Computed values

At the r²SCAN level, Ca3Ga2Ge4 (space group C2/m, no. 12) shows a heat of formation of -0.55 eV/atom. At the r²SCAN level, Hf2MoNi (space group Fm-3m, no. 225) shows a CIELAB lightness L* of 78, a colour parameter a* of 3, a CIELAB b* (+ yellow, − blue) of 4 and a chroma (C*ab) of 4. According to r2SCAN+rVV10, LaO(NO3) (space group Pcca, no. 54) has a second-order elastic constant C11 of 144 GPa, a second-order elastic constant C12 of 52.6 GPa, a second-order elastic constant C13 of 46.0 GPa, a second-order elastic constant C22 of 66.0 GPa, a second-order elastic constant C23 of 51.6 GPa and a second-order elastic constant C33 of 144 GPa. According to r²SCAN, Y3Cu11Si4 (space group P63/mmc, no. 194) has a heat of formation of -0.33 eV/atom. According to r²SCAN, LaRh3Sn2 (space group P6mm, no. 183) has an electron occupation of the 5d subshell per lanthanum atom of 2.0, an occupied La 5d band center relative to the Fermi level of -2.81 eV, an electron occupation of the 4f subshell per lanthanum atom of 0.2, an occupied La 4f band center relative to the Fermi level of -2.03 eV, an electron occupation of the 4d subshell per rhodium atom of 8.4 and an occupied Rh 4d band center relative to the Fermi level of -2.48 eV. At the r2SCAN+rVV10 level, C7H24NNaO5S2 (space group P-1, no. 2) shows a main component Vzz of the EFG tensor at Na of -0.156 ×10²¹ V/m², a ηQ(Na) of 0.23, an abs(CQ) for Na of 0.391 MHz, a frequency of the uppermost Na NQR line of 0.197 MHz, a main component Vzz of the EFG tensor at N of -7.29 ×10²¹ V/m² and a ηQ(N) of 0.10. At the HSE06 level, C6H8ClCuN2 (space group C2/c) shows a calculated bandgap energy of 2.56 eV. At the r²SCAN level, UPtGe (space group Pnma, no. 62) shows a largest spin magnetic moment in an atom-centered sphere of 2.30 Bohr magnetons and an energy difference E_non-AM − EAM between the most stable non-altermagnetic and altermagnetic orders of -88 meV per magnetic atom.